First-principles data

| crystal | symmetry | case | theory | electron effective mass [m_e] |
|---|---|---|---|---|
| wurtzite MgTe | P63mc | +1% biaxial strain in the (0001) plane | DFT (PBEsol) | 0.16 |